{"formula": "GaN", "sg": "P6_3/mmc", "xc": "revTPSS", "energy relative to the wurtzite structure [meV/atom]": 501.2}
{"formula": "layered hexagonal AlN", "xc": "LDA", "energy relative to the wurtzite structure [meV/atom]": 97.43}
{"formula": "zinc blende InN", "xc": "r²SCAN", "remark": "doubtful: it includes the strain energy of another functional's geometry", "energy relative to the wurtzite structure [meV/atom]": 13.04}